{"compound": "orthorhombic AlRhNiZn", "space_group": "Imm2", "method": "MACE-MPA-0 (machine-learned potential)", "maximum zone-centre phonon frequency ω_max of the modelled cell [cm-1]": 293.7}
{"compound": "orthorhombic InAs", "space_group": "Cmc21", "method": "GFN1-xTB (tight binding)", "maximum zone-centre phonon frequency ω_max of the modelled cell [cm-1]": 232.2}
{"compound": "trigonal Ca2SeF2", "space_group": "P-3m1", "method": "r2SCAN meta-GGA", "maximum zone-centre phonon frequency ω_max of the modelled cell [cm-1]": 318.6}
{"compound": "monoclinic Pb2SnSTeSe", "space_group": "C2", "method": "r2SCAN meta-GGA", "maximum zone-centre phonon frequency ω_max of the modelled cell [cm-1]": 176.0}
{"compound": "monoclinic Cu2GaS3", "space_group": "Cm", "method": "MACE-MPA-0 (machine-learned potential)", "maximum zone-centre phonon frequency ω_max of the modelled cell [cm-1]": 318.1}
{"compound": "tetragonal SrCaSF2", "space_group": "I4mm", "system": "1 + 1 superlattice", "method": "r2SCAN+D4", "maximum zone-centre phonon frequency ω_max of the modelled cell [cm-1]": 363.7}
{"compound": "monoclinic HfRuIBr5", "space_group": "Cm", "method": "HSE06+D3", "maximum zone-centre phonon frequency ω_max of the modelled cell [cm-1]": 254.1}
{"compound": "cubic SrCaRuH6", "space_group": "F-43m", "method": "r2SCAN meta-GGA", "maximum zone-centre phonon frequency ω_max of the modelled cell [cm-1]": 1818, "ΔH_mix relative to Sr2RuH6 (Fm-3m) and Ca2RuH6 (Fm-3m) [meV per atom]": 11.93}
{"compound": "monoclinic Cu2ZnGeSe2S2", "space_group": "C2", "method": "SevenNet-l3i5 (machine-learned potential)", "maximum zone-centre phonon frequency ω_max of the modelled cell [cm-1]": 312.5, "ΔH_mix relative to Cu2ZnGeSe4 (I-42m) and Cu2ZnGeS4 (I-42m) [meV per atom]": 3.677}
{"compound": "monoclinic ordered ZnSe0.5S0.25Te0.25", "space_group": "Pm", "method": "r2SCAN+rVV10", "maximum zone-centre phonon frequency ω_max of the modelled cell [cm-1]": 291.6, "ΔH_mix relative to Zn4Se3Te (Pmm2) and Zn4S3Te (Pmm2) [meV per atom]": 2.568}
{"compound": "guanajuatite (Bi2Se3)", "method": "PET-OMat-S+D3(BJ) (machine-learned potential)", "maximum zone-centre phonon frequency ω_max of the modelled cell [cm-1]": 184.1}
{"compound": "Cd3HgSb4P4", "space_group": "R3m", "method": "GGA-PBEsol", "maximum zone-centre phonon frequency ω_max of the modelled cell [cm-1]": 257.6}
{"compound": "tetragonal MnZn3Te4", "space_group": "P-42m", "system": "-0.8% biaxial strain in the (110) plane", "method": "GGA-PBEsol", "maximum zone-centre phonon frequency ω_max of the modelled cell [cm-1]": 213.3, "maximum atom-resolved spin moment [μ_B]": 4.183, "strain energy per atom [meV per atom]": 0.945, "mean in-plane stress σ∥ (positive = tensile) [GPa]": -0.668}
{"compound": "triclinic In2GaAsPSb", "space_group": "P1", "method": "PET-OMAD-S (machine-learned potential)", "maximum zone-centre phonon frequency ω_max of the modelled cell [cm-1]": 334.1, "ΔH_mix relative to In2GaAs2Sb (Cm) and In2GaP2Sb (Cm) [meV per atom]": -3.158}
{"compound": "B2 ScAg", "space_group": "Pm-3m", "method": "GGA-PBEsol", "maximum zone-centre phonon frequency ω_max of the modelled cell [cm-1]": 209.2, "Hill-averaged Poisson ratio": 0.342, "vL (polycrystal) [km s⁻¹]": 4.542, "transverse elastic wave velocity in the polycrystal [km s⁻¹]": 2.227, "Debye temperature from elastic wave velocities [K]": 277.3}
{"compound": "monoclinic Ba2SrPbTeS3", "space_group": "Pm", "method": "r2SCAN meta-GGA", "maximum zone-centre phonon frequency ω_max of the modelled cell [cm-1]": 216.0, "ΔH_mix relative to Ba2SrPbTe4 (P2/m) and Ba2SrPbS4 (P2/m) [meV per atom]": 26.77}
{"compound": "LaAlSeS", "space_group": "Pm", "method": "GGA-PBEsol", "maximum zone-centre phonon frequency ω_max of the modelled cell [cm-1]": 333.5, "ΔH_mix relative to LaAlSe2 (Pm) and LaAlS2 (Pm) [meV per atom]": 34.48}
{"compound": "tetragonal MgWO4", "space_group": "I41/a", "method": "GGA-PBEsol", "maximum zone-centre phonon frequency ω_max of the modelled cell [cm-1]": 879.6}
{"compound": "MgHgZnTe3", "space_group": "P2", "method": "r2SCAN meta-GGA", "maximum zone-centre phonon frequency ω_max of the modelled cell [cm-1]": 261.2}
{"compound": "Ba3Al2MoO9", "space_group": "P-3m1", "method": "r2SCAN meta-GGA", "maximum zone-centre phonon frequency ω_max of the modelled cell [cm-1]": 746.7}
{"compound": "TiSi", "space_group": "Fm-3m", "method": "PET-MAD-S 1.6 (machine-learned potential)", "maximum zone-centre phonon frequency ω_max of the modelled cell [cm-1]": 422.2}
{"compound": "tetragonal PtPdSi", "space_group": "P4/nmm", "method": "PET-OMat-S (machine-learned potential)", "maximum zone-centre phonon frequency ω_max of the modelled cell [cm-1]": 462.5}
{"compound": "monoclinic Mg3SSeTe", "space_group": "Cm", "method": "GGA-PBEsol", "maximum zone-centre phonon frequency ω_max of the modelled cell [cm-1]": 327.3}
{"compound": "triclinic ordered ZnTe0.5S0.5", "space_group": "P1", "method": "r2SCAN+D3(BJ)", "maximum zone-centre phonon frequency ω_max of the modelled cell [cm-1]": 334.1, "ΔH_mix relative to ZnTe (R-3m) and ZnS (R-3m) [meV per atom]": 20.72}